First-principles data

Crystal  Space group  Case  Theory  Density of states within about 0.4 eV of the Fermi energy [states/eV per atom]  Largest single-site spin moment (m_max) [Bohr magnetons]  Energy relative to the unstrained structure [meV/atom]  Average in-plane normal stress (+ tensile, − compressive) [GPa]
Sr3MnN3  P63/m  -1% biaxial strain in the (0001) plane  PBEsol  0.476  0.994  1.332  -1.138